Calculated properties

strained W (glide −0.6%, normal +1%) by PBE in a virtual crystal => γus 2.06 J/m², tetragonal shear modulus C′ 166 GPa, Peierls stress 1.41 GPa